Crystal	Symmetry	System	Functional	Remark	Result
ZnRa2TeO6	Fm-3m, #225	-	HSE06 hybrid DFT	-	calculated widest gap near the Fermi level 2.202 eV; calculated gap between filled and empty levels 2.202 eV
MoTiC (11-20)	R3m, #160	thickness t = 9.1 Å	r2SCAN meta-GGA	doubtful: the cells may differ in a second way, such as a distortion that only some of them made, so their differences needn't come from the stated change	density of states within about 0.2 eV of the Fermi level 0.703 states/eV per atom